GGA-PBE gives orthorhombic Ti₈CN₃ [C222] ((001) in-plane biaxial strain of +1%) an electronic density of states near the Fermi level (within about 0.4 eV) of 0.502 states/eV per atom.